Computed values

Compound & System & Functional & Remark & Zn incorporation energy (source: wurtzite ZnO, sink: monoclinic HfO₂) [eV per Zn] \\
\hline
polar o-phase (Pca21) Hf₀.₅Zr₀.₅O₂ (001) film with 6 layers of metal ions and vacuum on both sides & P ∥ c, Hf/Zr layer-ordered, 1×2 supercell, passivated by 2 OH⁻ on the +P face and 2 H⁺ on the −P face, 1 Zn_Hf + 1 V_O per 53 Å², dopants in the top cation layer of the −P face & r2SCAN+rVV10 & not checked against measurements; includes a lasting rearrangement of the host & -0.134 \\